With HSE, we obtain for Ni7LaO12 (space group #204) a calculated band gap of 0.0 eV. With SevenNet-l3i5 (machine-learned potential), we obtain for Cu2NiCo (space group #187) a bulk modulus of 188 GPa. Calculations on W2N (space group #162) with MACE-MPA-0 (machine-learned potential) yield a formation energy of -0.1 eV per atom. As measured, W2N (face-centred cubic, Fm-3m) has a formation enthalpy of -17.2 kcal/mol. Calculations on ZnCu2GeTe4 (space group #40) (uniaxially strained by +1.5% along [010]) with HSE yield a calculated band gap of 0.3 eV. Calculations on In2AgMnTe4 (space group #121) ((001) plane strained biaxially by -3%) with GGA-PBEsol yield a net magnetic moment of 0.5 μB per atom. With GGA-PBEsol, we obtain for Ti2HfC4 (space group #71) an elastic Debye temperature of 637.8 K. With r2SCAN0, we obtain for C4H6O2S2 (space group #2) a calculated band gap of 4.8 eV. With r²SCAN, we obtain for CoZrGe (space group #62) (uniaxially strained by +1% along [010]) a lattice constant a of 6.529 Å, a lattice constant b of 3.963 Å, a lattice constant c of 7.142 Å, a density of 8.007 g/cm³, a mean distance to the nearest neighbour of 2.508 Å and a shortest distance from Zr to its first shell of neighbours of 2.736 Å. Calculations on CrAlF6 (space group P4/mmm) (P4/mmm order with 33% unlike pairs) with HLE17 yield a net magnetic moment of 0.4 μB per atom. Calculations on LuAlB2O6 (space group R-3) (+1.6% biaxial strain in the (0001) plane) with GGA-PBEsol yield a median energy of the optical transitions of 11.04 eV, an energy relative to the unstrained cell of 5.846 meV/atom and a mean in-plane stress, positive in tension of 6.421 GPa. With DFT-LDA, we obtain for MnScCsI6 (space group #149) ((0001) plane strained biaxially by +1.5%) a net magnetic moment of 0.6 μB per atom. Calculations on La4Ni3PtO10 (space group P-1) (-2% biaxial strain in the (001) plane) with GGA-PBEsol yield a density of states within about 0.4 eV of the Fermi level of 0.188 states/eV per atom, a spin polarisation near the Fermi level of -24.84 % and a largest spin moment on one atom of 1.265 μB.